Compound & Space group & Theory & Formation energy [eV/atom] & expt. \\
\hline
YNi$_{3}$Al$_{4}$O$_{12}$ & Im$\bar{3}$, cubic & DFT-r2SCAN & -2.50 & - \\
CuNbMoO$_{6}$ & P2$_{1}$, monoclinic & DFT-r2SCAN & -2.12 & - \\
RaRh$_{2}$P$_{4}$ & I4/mmm, tetragonal & DFT-r2SCAN & -0.81 & - \\
Sn$_{3}$O$_{4}$ & P4$_{2}$/mbc, tetragonal & DFT-HSE06 & -1.41 & - \\
FeNiGa$_{4}$ & P4/mmm, tetragonal & r²SCAN+rVV10 & -0.20 & - \\
Hf$_{3}$Cd$_{4}$B$_{4}$ & P$\bar{3}$m1, trigonal & DFT-r2SCAN & -0.59 & - \\
TlGa$_{5}$O$_{8}$F$_{2}$ & C2/m, monoclinic & rev-vdW-DF2 & -1.83 & - \\
NiSeO$_{3}$ & Pnma, orthorhombic & r²SCAN+U & -1.07 & NiSeO3 (phase not stated): formation enthalpy -1.176 eV/atom (298 K) \\
Ba$_{4}$MgAu$_{5}$ & P2$_{1}$/m, monoclinic & DFT-r2SCAN & -0.73 & - \\
CuBe$_{2}$ScO$_{4}$ & P$\bar{3}$m1, trigonal & DFT-r2SCAN & -2.63 & - \\
NaPt$_{2}$Al$_{4}$ & R$\bar{3}$m, rhombohedral & DFT-PBEsol & -0.65 & - \\
CsYSc$_{4}$Zr$_{2}$N$_{8}$ & R$\bar{3}$m, rhombohedral & DFT-r2SCAN & -1.84 & - \\
LiZrPd & P4/nmm, tetragonal & BEEF-vdW & -0.48 & - \\
In$_{2}$TiTe$_{4}$ & I$\bar{4}$, tetragonal & r²SCAN+rVV10 & -0.44 & - \\
LuP2O2N3 & P21/c, monoclinic & HSEsol & -1.87 & - \\
PdTe2 & Pnnm & DFT-r2SCAN & -0.28 & PdTe2 (P-3m1): formation enthalpy -75.75 kJ/mol (298.15 K, solution calorimetry) \\
Ga$_{5}$IrSi$_{3}$O$_{15}$ & P2$_{1}$/m, monoclinic & DFT-HSE06 & -2.14 & - \\
Hf$_{7}$N & P6$_{3}$/mmc, hexagonal & DFT-r2SCAN & -0.49 & - \\
AgHg$_{2}$InS$_{4}$ & I$\bar{4}$2m, tetragonal & DFT-r2SCAN & -0.39 & - \\
Mg$_{5}$W$_{2}$N$_{7}$ & P$\bar{1}$, triclinic & DFT-r2SCAN & -0.94 & - \\
Cu$_{5}$S$_{3}$ & R$\bar{3}$m, rhombohedral & DFT-PBEsol & -0.14 & - \\
Mg$_{12}$Zn$_{3}$TcTe$_{16}$ & I$\bar{4}$3m, cubic & r²SCAN+rVV10 & -0.80 & - \\
BaSr$_{3}$Te$_{2}$Se$_{2}$ & R3m, rhombohedral & DFT-r2SCAN & -2.20 & - \\
Ir2ReO6 & P42/mnm & DFT-r2SCAN & -1.18 & - \\